r²SCAN+rVV10 run on ordered YAl0.5In0.5O3 (Cm), (100) biaxial strain, ε = -3% finished: energy relative to the unstrained cell = 21.32 meV/atom, mean in-plane stress, positive in tension = -9.207 GPa
PET-OMAD-S (machine-learned potential) run on HfSeH2 (Pmn21), uniaxial [100] strain of +2%, laterally clamped finished: energy relative to the unstrained cell = 2.348 meV/atom, uniaxial stress, positive in tension = 3.505 GPa
PET-OMat-S (machine-learned potential) run on CdAl2SeTe3 (P1), under uniaxial strain of +1.5% in the [010] direction finished: energy relative to the unstrained cell = 0.585 meV/atom, uniaxial stress, positive in tension = 0.405 GPa
GFN1-xTB (tight binding) run on dhcp Pd (P63/mmc), -0.8% uniaxial strain along [11-20] finished: energy relative to the unstrained cell = -0.244 meV/atom, uniaxial stress, positive in tension = -0.142 GPa
r²SCAN+rVV10 run on beta-trisilicon tetranitride, (0001) in-plane biaxial strain of +1.5%, no out-of-plane cell relaxation finished: energy relative to the unstrained cell = 8.695 meV/atom, mean in-plane stress, positive in tension = 9.137 GPa
LDA run on Ca3AlO (Pm-3m), under uniaxial strain of -0.5% in the [110] direction (remark: doubtful: the k-mesh, or the interpolation on it, may be too coarse) finished: energy relative to the unstrained cell = 0.174 meV/atom, uniaxial stress, positive in tension = -0.452 GPa
CHGNet 0.3.0 (machine-learned potential) run on full-Heusler ScPd2Sn, under uniaxial strain of +1% in the [001] direction finished: energy relative to the unstrained cell = -0.032 meV/atom, uniaxial stress, positive in tension = -0.066 GPa
PET-OMat-S (machine-learned potential) run on In2CoNiSb2 (R3m), (10-10) biaxial strain, ε = -1% finished: energy relative to the unstrained cell = 1.756 meV/atom, mean in-plane stress, positive in tension = -1.389 GPa
PET-OMat-S (machine-learned potential) run on MnP-type platinum monogermanide (Pnma), (001) biaxial strain, ε = +1.5% finished: energy relative to the unstrained cell = 4.621 meV/atom, mean in-plane stress, positive in tension = 2.793 GPa
r2SCAN run on indium(II) sulfide (Pnnm), (100) biaxial strain, ε = -1% finished: energy relative to the unstrained cell = 0.977 meV/atom, mean in-plane stress, positive in tension = -0.627 GPa
PBEsol run on Al2PBi (I-42d), uniaxial [001] strain of +3%, laterally clamped finished: energy relative to the unstrained cell = 6.278 meV/atom, uniaxial stress, positive in tension = 2.626 GPa
CHGNet 0.3.0 (machine-learned potential) run on YMoO3 (Pnma), uniaxial [001] strain of +2.4%, laterally clamped (remark: not the ground state) finished: energy relative to the unstrained cell = 3.458 meV/atom, uniaxial stress, positive in tension = 3.491 GPa
GFN1-xTB (tight binding) run on 2H-tungsten(IV) selenide, +1.5% [11-20]/[0001] shear strain (remark: doubtful: it relaxed to a cell whose proportions differ from the given one's by over 8%) finished: energy relative to the unstrained cell = 0.225 meV/atom, shear stress = 0.249 GPa
optB88-vdW run on Ba3HfZrTiO9 (P3m1), (0001) biaxial strain, ε = -1% finished: energy relative to the unstrained cell = 3.084 meV/atom, mean in-plane stress, positive in tension = -3.501 GPa
r2SCAN run on MgHfN2 (R-3m), under uniaxial strain of -1% in the [0001] direction finished: energy relative to the unstrained cell = 1.379 meV/atom, uniaxial stress, positive in tension = -3.788 GPa
MACE-MPA-0 (machine-learned potential) run on In5NP2As2 (R3m), (0001) biaxial strain, ε = -2.4% finished: energy relative to the unstrained cell = 11.80 meV/atom, mean in-plane stress, positive in tension = -3.172 GPa
PET-OMAD-S+D3(BJ) (machine-learned potential) run on ordered Sc0.25Ga0.25Al0.5N (R3m), (0001) biaxial strain, ε = +0.75% finished: energy relative to the unstrained cell = 1.491 meV/atom, mean in-plane stress, positive in tension = 2.789 GPa
r2SCAN run on wurtzite cadmium(II) sulfide, under uniaxial strain of +0.5% in the [1-100] direction finished: energy relative to the unstrained cell = 0.062 meV/atom, uniaxial stress, positive in tension = 0.244 GPa
r2SCAN run on BaV2PdO8 (P-3), (11-20) biaxial strain, ε = +1% finished: energy relative to the unstrained cell = 0.867 meV/atom, mean in-plane stress, positive in tension = 0.975 GPa
PET-MAD-S 1.6 (machine-learned potential) run on InAl2PAs2 (P3m1), -1% uniaxial strain along [0001] finished: energy relative to the unstrained cell = 0.933 meV/atom, uniaxial stress, positive in tension = -1.240 GPa
PET-OMat-S (machine-learned potential) run on ordered Cd0.2Zn0.8S (R3m), +5.4% [0001]/[11-20] shear strain finished: energy relative to the unstrained cell = 4.784 meV/atom, shear stress = 1.304 GPa
r2SCAN run on GeSi3 (Pmma), +2% uniaxial strain along [100], other dimensions held finished: energy relative to the unstrained cell = 4.591 meV/atom, uniaxial stress, positive in tension = 3.586 GPa
Hartree-Fock+SOC run on ordered In0.5Ga0.5Te (I4/mcm), under uniaxial strain of -0.5% in the [100] direction finished: energy relative to the unstrained cell = 0.045 meV/atom, uniaxial stress, positive in tension = -0.070 GPa
BEEF-vdW run on HfSn2PtS8 (C2/m), (100) biaxial strain, ε = -3% finished: energy relative to the unstrained cell = 9.787 meV/atom, mean in-plane stress, positive in tension = -2.337 GPa
EAM (force field) run on TiFe2Co2Au (Imm2), (001) biaxial strain, ε = +2% finished: energy relative to the unstrained cell = 7.645 meV/atom, mean in-plane stress, positive in tension = 4.475 GPa
PBEsol run on YbHgSn (P63mc), +1% biaxial strain in the (0001) plane finished: energy relative to the unstrained cell = 2.068 meV/atom, mean in-plane stress, positive in tension = 1.315 GPa
r2SCAN run on Li3TaO4 (C2/m), -3% biaxial strain in the (001) plane, other dimensions held finished: energy relative to the unstrained cell = 16.81 meV/atom, mean in-plane stress, positive in tension = -9.742 GPa
HSE06 run on ordered Sn0.25Si0.25Ge0.5 (P3m1), under uniaxial strain of +4.5% in the [1-100] direction finished: energy relative to the unstrained cell = 18.59 meV/atom, uniaxial stress, positive in tension = 4.835 GPa
PET-OMAD-S (machine-learned potential) run on Be2C3 (Pnnm), under uniaxial strain of +2.4% in the [010] direction finished: energy relative to the unstrained cell = 3.284 meV/atom, uniaxial stress, positive in tension = 5.443 GPa
PET-OMat-S (machine-learned potential) run on Nb2CuCS2 (P3m1), (11-20) biaxial strain, ε = -1.5% finished: energy relative to the unstrained cell = 5.924 meV/atom, mean in-plane stress, positive in tension = -4.174 GPa
LDA run on ordered Hf0.5Zr0.5STe (P-3m1), (0001) biaxial strain, ε = +1.5% (remark: doubtful) finished: energy relative to the unstrained cell = 2.934 meV/atom
CHGNet 0.3.0 (machine-learned potential) run on beta-dimagnesium silicide, +3% [001]/[110] shear strain finished: energy relative to the unstrained cell = 0.366 meV/atom, shear stress = 0.200 GPa